Calculated properties

Calculations on As on O's site in monoclinic HfO2 [P21/c] (on the O site with 3 Hf neighbours at a mean 2.08 Å, net spin 0 μB at charge +5 and 1 μB at charge +4, in a metastable form at charge +4) with r2SCAN meta-GGA (remark: it has rearranged away from the named sites; one charge is never the lowest (negative U); the host also self-traps holes; such energies were too low in their lab check) yield a vertical absorption energy for exciting a valence band electron to the defect at charge +5 of 2.98 eV.
Calculations on a La-site vacancy in hexagonal La$_{2}$O$_{3}$ [P-3m1] (net magnetization 1 μB (q = 0), 0 μB (q = -1), metastable geometry for q = 0) with r2SCAN meta-GGA (remark: the same atoms are lower as another defect; the host also self-traps holes; such energies were too low in their lab check) yield a vertical absorption energy for exciting a valence band electron to the defect at charge 0 of 0.54 eV.
With HSE06 hybrid DFT, we obtain for a Si interstitial in β-Si$_{3}$N$_{4}$ [P6$_{3}$/m] (net magnetization 1 μB (q = -3), 0 μB (q = -4), metastable geometry for q = -4) (remark: an unsure charge correction; such energies were too low in their lab check) a vertical optical ionization energy, electron to the conduction band, initial charge state -4 of 0.87 eV and a photon energy of vertical emission on hole capture at charge -4, if radiative of 4.89 eV.
With HSE06 hybrid DFT, we obtain for C on Si's site next to interstitial H in diamond cubic Si [Fd-3m] (net spin 1 μB at charge 0 and 0 μB at charge -1) (remark: such energies were too low in their lab check) a vertical optical ionization energy, electron to the conduction band, initial charge state -1 of 0.15 eV and a photon energy of vertical emission on hole capture at charge -1, if radiative of 0.99 eV.
Calculations on In on Zr's site in monoclinic ZrO2 [P21/c] (net spin 1 μB at charge 0 and 0 μB at charge -1) with HSE06 hybrid DFT (remark: the same atoms are lower as another defect; the host also self-traps holes; such energies were too low in their lab check) yield a vertical absorption energy for exciting a valence band electron to the defect at charge 0 of 2.13 eV.
Calculations on interstitial Li in alpha-quartz SiO$_{2}$ [P3$_{2}$21] (overall spin moment 0 μB when the defect charge is +1, 1 μB when it is 0) with HISS (remark: one charge is never the lowest (negative U); such values missed their lab check) yield a vertical optical ionization energy, electron to the conduction band, initial charge state 0 of 3.95 eV and a photon energy of vertical emission on hole capture at charge 0, if radiative of 5.03 eV.
With HSE06 hybrid DFT, we obtain for P substituting for Al in α-Al$_{2}$O$_{3}$ [R-3c] (overall spin moment 0 μB when the defect charge is 0, 1 μB when it is -1) (remark: such energies were too low in their lab check) a vertical optical ionization energy, electron to the conduction band, initial charge state -1 of 4.56 eV and a photon energy of vertical emission on hole capture at charge -1, if radiative of 3.56 eV.
With DD-r2SCAN, we obtain for interstitial H paired with an O-site vacancy in monoclinic Ga$_{2}$O$_{3}$ (O site with Ga coordination number 3 and average bond distance 1.91 Å, supercell moment 1 μB for charge +2, 0 μB for charge +1, metastable atomic arrangement for charge +2) (remark: one charge is never the lowest (negative U); the pair isn't bound at some charges; the host also self-traps holes; such values missed their lab check) a vertical absorption energy for exciting a valence band electron to the defect at charge +2 of 2.20 eV.
With HSE06 hybrid DFT, we obtain for Ga on Zn's site next to a vacancy of O in InGaZnO4 [P2/m] (with its cations ordered, on the O site with 3 In + 1 Zn neighbours at a mean 2.12 Å, net spin 0 μB at charge +3 and 1 μB at charge +2) (remark: one charge is never the lowest (negative U); the pair isn't bound at some charges; such energies were too low in their lab check) a vertical optical ionization energy, electron to the conduction band, initial charge state +2 of 1.55 eV and a photon energy of vertical emission on hole capture at charge +2, if radiative of 1.47 eV.
With HISS, we obtain for Pt substituting for Si in zinc-blende Si$_{0.5}$Ge$_{0.5}$ (ordered alloy, total magnetic moment 1 μB for q = -1 and 0 μB for q = -2) (remark: the same atoms are lower as another defect; the spin is unsure; such values missed their lab check) a vertical optical ionization energy, electron to the conduction band, initial charge state -2 of 0.24 eV and a photon energy of vertical emission on hole capture at charge -2, if radiative of 1.11 eV.
With HSE06 hybrid DFT, we obtain for Mg on Si's site next to a vacancy of C in 4H-SiC [P63mc] (on the hexagonal site of C and the quasi-cubic site of Si, net spin 1 μB at charge -1 and 0 μB at charge -2, in a metastable form at charge -1) (remark: such energies were too low in their lab check) a vertical optical ionization energy, electron to the conduction band, initial charge state -2 of 0.78 eV and a photon energy of vertical emission on hole capture at charge -2, if radiative of 2.36 eV.
Calculations on Ga substituting for Hf in monoclinic ordered Hf$_{0.5}$Zr$_{0.5}$O$_{2}$ [Pc] (net magnetization 2 μB (q = +1), 1 μB (q = 0), metastable geometry for q = 0) with DD-r2SCAN (remark: the same atoms are lower as another defect; the host also self-traps holes; such values missed their lab check) yield a vertical absorption energy for exciting a valence band electron to the defect at charge +1 of 2.38 eV.